Calculated properties

crystal & space group & system & functional & EA [eV] \\
\hline
Zr3S3Se2Te & Cm & sheet, 1 layer & r2SCAN+D3(BJ) & 5.07 \\
B4PAs2Sb & #160 & (11-20) surface plane, 6.8 Å film & MVS & 4.70 \\